Computed values

formula; space group; case; theory; bulk modulus K [GPa]; experimental value
TiMoN; No. 109; -; r2SCAN; 227; -
cubic SrF2; Fm-3m; at 6 GPa; PBEsol; 100; SrF2 (Fm-3m) at ambient pressure: bulk modulus 71.3 GPa
TaSi2C3; No. 156; -; PET-OMat-S (machine-learned potential); 197; -
InAs; -; under 1.5 GPa pressure; PBEsol; 63; InAs (F-43m) at ambient pressure: bulk modulus 59.1 GPa (300 K, average of literature values)